DFT results

We ran PBEsol ΔSCF on r2SCAN+rVV10 geometries on a C atom (in C4F4; bonded to F and 2 C; C-F 1.34 Å, C-C 1.35 to 1.48 Å) of reacted hexafluorobutadiene (split into 2 × F (on Al) and C4F4 (on Al)) on bare Al(111) (coverage 0.91 per nm²) (remark: its lab check passed, but had no case like this; other products may be lower) and found that its C 1s BE (vs. EF, one-point calibration to experiment) is 285.45 eV.

We ran HSE06 on r2SCAN geometries on an In atom (bonded to 5 O; 3.74 Å from the defect) at an O vacancy holding one H (charge +1; as H on metal; the missing O was bonded to 4 In; nearest metals In at 1.9 Å, In at 2.4 Å, In at 2.4 Å, In at 2.8 Å and Zn at 3.5 Å) in non-crystalline In-Zn oxide of metal composition In:Zn = 2:1 (remark: such values missed their lab check, which had only other elements; a learned potential made the glass) and found that its quadrupole coupling constant C_Q of ¹¹⁵In is 324 MHz.

We ran r2SCAN with half a core hole on an O atom (neighbours Ga at 1.82 Å (which has 5 O), Zn at 1.91 Å (4 O), Zn at 1.93 Å (5 O)) in amorphous InGaZnO_x (In/Ga/Zn molar ratio 3/2/1) (pristine, quenched model 4, 1 eV broadening, energies calibrated against the measured ZnO peak) (remark: such values missed their lab check; a learned potential made the glass) and found that its O K-edge onset energy (σ = 0.25 Mb) is 532.57 eV, its centroid energy of the O K-edge absorption spectrum between 528 and 548 eV is 539.04 eV, its O K-edge XAS peak position (1st of 3 peaks) is 535.9 eV, its O K-edge photoabsorption peak location (no. 2 of 3) is 540.3 eV and its photon energy at the 3rd of 3 O K-edge absorption maxima is 544.0 eV.

We ran r2SCAN on an O atom (bonded to 4 In; 2.77 Å from the defect) at interstitial H (charge -1; as H on metal; nearest metals Zn at 1.6 Å, In at 2.2 Å, Zn at 2.4 Å, In at 3.1 Å and Zn at 3.1 Å) in amorphous In-Zn oxide (In:Zn = 1:2) (remark: such values missed their lab check; a learned potential made the glass; usually not the lowest form at this charge) and found that its electric quadrupole coupling constant C_Q of the O-17 nucleus is -2.64 MHz and its electric-field-gradient (EFG) asymmetry η is 0.38.

We ran RPBE on r2SCAN geometries on an extra V atom in amorphous Pd80Si20 (relaxed from the largest voids, mean over sites) (remark: the same calculation in r2SCAN missed its lab check; a learned potential made the glass; single hops understate the barrier to diffusion) and found that its migration barrier of the lowest-energy single hop, relative to its starting site is 0.81 eV.

When Zn_Hf defect near the interface between amorphous HfO2 and the amorphous In3GaZn2O8 beneath it (z = 2.0 Å into a-HfO2 (z = 0 at interface 1), bonding neighbors: 8 O) is calculated with HSE06 (remark: one site in one model; this method missed its lab check), the A_iso(17O) of the atom with the highest spin population, q = -1 is -50.1 MHz.

When substitutional lanthanum on the boron site in cubic boron nitride [F-43m, cubic] (+2 charge state, excluding phonon scattering by free carriers) is calculated with r2SCAN + T-matrix and Boltzmann transport (remark: this method missed its lab check on dopants that give free carriers; the defect's scattering is probably a little low; rough, as it's largely extrapolated to long waves), the lattice thermal conductivity at 300 K for a defect concentration of 1 × 10²¹ cm⁻³ is 59.1 W/m-K.

When the band of the Si-O stretch of O bonded to two Hf and Si (mixed with the symmetric N-C stretch of CH3 bonded to N; one mode per cell) at the reacting site after the step SiMe2(NMe2)2 → SiMe2(NMe2)* + NMe2* on bare monoclinic HfO2(-111) (1.3 nm² cell) is calculated with PBEsol (remark: such values missed their lab check in r2SCAN+rVV10; the product may have lower forms), the harmonic frequency is 951 1/cm.

We ran LAK on r2SCAN geometries on an O atom (bonded to 3 Ga at 1.91 to 2.05 Å) in non-crystalline Ga-Zn oxide of metal composition Ga:Zn = 5:1 (pristine structure from quench run 4) (remark: such values missed their lab check; a learned potential made the glass) and found that its electric quadrupole coupling constant C_Q of the O-17 nucleus is 4.39 MHz.

We ran r2SCAN on B-for-Si substitution at the Si-terminated NiSi2(111)/Ta-terminated TaN(0001) (WC-type) CSL interface (substituting at the Si site of greatest compression, areal density one solute per 0.88 nm², 7:12 cell matching, rotation angle 10.9°, TaN in-plane strains of -1% and -1%) (remark: not checked against measurements; an idealized interface, with no sites tried inside the TaN) and found that its solute binding energy relative to a substitutional site in bulk NiSi2, negative if bound is -0.44 eV.

When Al(Me-amd)(CH3)(ads) → Al(Me-amd)(ads) + CH3(ads) on Cu(111) (Me-amd: N,N'-dimethylacetamidinate) is calculated with harmonic transition-state theory on RPBE//rev-vdW-DF2, the 200 °C forward rate constant, log10(k/s⁻¹) is 5.3, the 300 °C forward rate constant, log10(k/s⁻¹) is 6.7, the 400 °C forward rate constant, log10(k/s⁻¹) is 7.6 and the log10 of the reverse rate coefficient in s⁻¹ per surface site at 300 °C, for unit coverages of the reacting species is 10.9.

We ran PBEsol on r2SCAN geometries on an added Cd atom in a-Si3N4 (averaged over the lowest-energy site in each cell) (remark: not checked against measurements; a learned potential made the glass; the guest binds to a flaw of the glass in some cells) and found that its transition level ε(0/2+) measured from the VBM is 1.15 eV.